We ran DFT-r2SCAN on V<sub>N</sub><sup>0</sup> in Zr<sub>3</sub>TiN<sub>4</sub> (R-3m, rhombohedral) and found that its vacancy-induced Δμ<sub>tot</sub> is 0.00 μ_B. We ran DFT-r2SCAN on CsMg<sub>4</sub>Ga<sub>5</sub>Te<sub>12</sub> (P1, triclinic) and found that its volume is 34.0 A^3/atom. We ran DFT-r2SCAN on Ni<sub>2</sub>TiIn (Pmma, orthorhombic) and found that its magnetic moment is 0.00 μ_B/atom. We ran the study of adsorption in HSE06+D4 (starting from r2SCAN's structures) on the CuAlGe<sub>2</sub>P<sub>4</sub> (010) surface (Pc, monoclinic) (slab: large) and found that its H adsorption energy (HSE06+D4) is -0.54 eV. When KAl<sub>5</sub>Sb<sub>4</sub>Te<sub>2</sub> (I-4m2, tetragonal) is calculated with r2SCAN+rVV10, the formation energy per atom is -0.45 eV/atom. When the HgIn<sub>14</sub>Ge<sub>6</sub>S<sub>28</sub> (011) surface (P-1, triclinic) is calculated with DFT-r2SCAN, the surface energy γ is 0.20 J/m2. We ran r2SCAN+rVV10 on GaSnI<sub>3</sub> (R-3, rhombohedral) and found that its density is 4.72 g cm⁻³, its signed distance to the hull of all other phases (positive above) is 85 meV per atom and its E<sub>coh</sub> is 2.56 eV/atom. When BaSr(O<sub>2</sub>)<sub>2</sub> (C2/m, monoclinic) is calculated with DFT-r2SCAN, the electronic part of the relative permittivity at the r²SCAN level is 3.27. We ran DFT-r2SCAN on Nb<sub>3</sub>W<sub>2</sub>Tl (Cmcm, orthorhombic) and found that its magnetic moment is 0.00 μ_B/atom. When Ca<sub>2</sub>AlV<sub>2</sub>O<sub>9</sub> (P2<sub>1</sub>/m, monoclinic) is calculated with r2SCAN+U, the density is 3.36 g cm⁻³ and the signed distance to the hull of all other phases (positive above) is 84 meV per atom. When HfZr<sub>3</sub>Pd<sub>2</sub> (Fd-3m, cubic) is calculated with DFT-r2SCAN, the shear modulus is 26 GPa and the Young's modulus is 74 GPa. We ran a learned potential (on structures that it relaxed and DFT didn't) on LuSiBO5 (P21/c) (ion: Cu, by: interstitial, directions: 1) and found that its MLFF-predicted migration energy E<sub>m</sub> of Cu_i along the easiest route is 3.73 eV.